wurtzite AlN in P63mc, Os on Al's site, charge -1, spin 1, about C3v symmetry; PBEsol on HSE06 geometries; summed spin population Σρ(Al): 0.25 electrons; summed spin population Σρ(N): 0.56 electrons; summed spin population Σρ(Os): 1.19 electrons